Computed values

GaN, Sn(Ga), in the growth that favours it most
functional: r2SCAN with HSE06 band edges
remark: further charges may be stable
formation energy E_f of the defect with charge +1 for a Fermi level at the top of the valence band: -0.29 eV
formation energy E_f of the defect with charge 0 for a Fermi level at the top of the valence band: 2.88 eV